Computed values

## zinc-blende CdS in F-43m, start: HSE06
G₀W₀@HSE06 (with r2SCAN's spin-orbit coupling added) results
least direct gap by G0W0 from HSE06 with spin-orbit coupling: 2.61 eV
excess of the least direct gap over the band gap by G0W0 from HSE06 with spin-orbit coupling: 0.00 eV

## MgHgTe2 in I-42d, start: HSE06
G₀W₀@HSE06 (with r2SCAN's spin-orbit coupling added) results
least direct gap by G0W0 from HSE06 with spin-orbit coupling: 1.82 eV
excess of the least direct gap over the band gap by G0W0 from HSE06 with spin-orbit coupling: 0.00 eV

## monoclinic Hf3AsN3 in C2/m, start: HSE06
G₀W₀@HSE06 (with r2SCAN's spin-orbit coupling added) results
least direct gap by G0W0 from HSE06 with spin-orbit coupling: 1.79 eV
excess of the least direct gap over the band gap by G0W0 from HSE06 with spin-orbit coupling: 0.67 eV